Simulation summary

With GGA-PBEsol, we obtain for the La_i^× defect in Ba3LaFe2O9 (No. 164) (30-atom cell) a DOS near EF (about ±0.4 eV) of 0.247 states/eV per atom, an electron spin polarization in an energy window around EF of -67.19 %, a cell spin magnetic moment of 13 μB and a maximum local spin moment of 3.497 μB.
With HISS, we obtain for Mg3Gd2Ni2 (Cmmm) a calculated VBM–CBM gap of 0.00 eV.
With HSE, we obtain for the Ag_Pd defect in L12 Pd3Sn (No. 221) (1 in 24) a calculated electronic gap between occupied and empty levels of 0.000 eV.
With PET-MAD-S 1.6+D3(BJ) (machine-learned potential), we obtain for BeZnGe2As4 (I-4) a shear modulus (VRH average) of 45.61 GPa, a Hill-averaged Young's modulus of 112.5 GPa, a C11 of 111.5 GPa, a C12 of 49.21 GPa, a C13 of 49.10 GPa and a C33 of 113.4 GPa.
Calculations on a nanosheet of CuBi (No. 51) (1 layer) with r2SCAN+D3(BJ) yield a nearest-neighbor distance averaged over all atoms of 2.634 angstrom, a thickness between the outermost atoms of 4.956 angstrom, a cell length a of 4.195 angstrom and a unit-cell edge length b of 5.147 angstrom.
With GGA-PBEsol, we obtain for the (010) surface of TlMnCl3 (Pnma) (7.5 Å film) a CBM depth below vacuum of 3.77 eV.
Calculations on a (100)-oriented disilicon carbide surface (No. 119) (9.7 Å film) with DFT-LDA (remark: doubtful: it includes the strain energy of another functional's geometry) yield a surface energy per unit area of 1.65 J m-2.
Calculations on the Ni_Sn^× defect in UNi4Sn (No. 216) (24-atom cell) with GGA-PBEsol yield a mean outward NN displacement Δr around the defect of -0.063 angstrom and a maximum host-atom displacement of 0.228 angstrom.
Calculations on calcium copper oxychloride (No. 139) with HSE (remark: doubtful: it includes the strain energy of another functional's geometry) yield a formation energy from the elements of -2.09 eV/atom.
Calculations on a (100)-oriented BaMg2Sn2 surface (No. 129) (9.7 Å film) with DFT-LDA yield a work function Φ of 3.67 eV.
With r2SCAN+D3(BJ), we obtain for a nanosheet of NbMoS3Se (No. 6) (1 layer) a nearest-neighbor distance averaged over all atoms of 2.443 angstrom, a thickness between the outermost atoms of 3.246 angstrom, a cell length a of 3.303 angstrom and a unit-cell edge length b of 5.717 angstrom.
Calculations on a (110) film of MgY2Sc (about 7 Å thick, with Al for the outermost Mg) with mBEEF yield a work function Φ of 3.06 eV.
Calculations on a (110)-oriented TiSnS2Se2 surface (No. 44) (10.2 Å film) with optB88-vdW yield a CBM depth below vacuum of 5.44 eV.
With N12, we obtain for a (010)-oriented Ag5Cu surface (No. 8) (8.5 Å film) a work function Φ of 3.85 eV.
Calculations on the Cd_Zn defect in Ag2ZnF5 (No. 9) (1 in 4) with DFT-LDA (remark: doubtful: it includes the strain energy of another functional's geometry) yield a substitution energy of 0.56 eV.
With r²SCAN, we obtain for AlFeNi2C (P4/mmm) a DOS near EF (about ±0.4 eV) of 0.459 states/eV per atom, an electron spin polarization in an energy window around EF of 13.11 % and a maximum local spin moment of 1.986 μB.
With r²SCAN, we obtain for the Ga_As defect (site 2 of 3) in La2RuNi3As4 (No. 21) (1 in 12) a substitution energy of 0.37 eV.
With rMS-RPBEl, we obtain for ZnSnPSb (No. 9) a formation energy from the elements of -0.07 eV/atom.
With mBJ, we obtain for CaZrNb2O8 (No. 119) a direction-averaged hole mass mh (harmonic mean) of 1.931 m_0.
Calculations on BaPdO3 (No. 12) with MACE-MPA-0+D3(BJ) (machine-learned potential) yield a shear modulus (VRH average) of 27.30 GPa, a Hill-averaged Young's modulus of 72.38 GPa, a Poisson's ratio from the Hill-averaged bulk and shear moduli of 0.326, a polycrystalline longitudinal sound velocity of 4.056 km/s, a transverse wave speed cT in a polycrystalline solid of 2.061 km/s and a θD from the mean sound velocity of 278.4 K.
Calculations on Ta4NbC4 (No. 87) with GGA-PBEsol yield a DOS near EF (about ±0.4 eV) of 0.357 states/eV per atom.
Calculations on MnZnCr3AlSe8 (No. 160) with MS-PBEl yield a magnetic moment of 1.00 Bohr magnetons per atom.
With GGA-PBEsol, we obtain for a (11-20)-oriented YCuP surface (No. 187) (5.8 Å film) a surface energy per unit area of 1.64 J m-2.
Calculations on the P_O defect (site 6 of 7) in PbZr3O7 (No. 11) (1 in 28) with r2SCAN+rVV10 (remark: doubtful: it includes the strain energy of another functional's geometry) yield a substitution energy of 8.15 eV.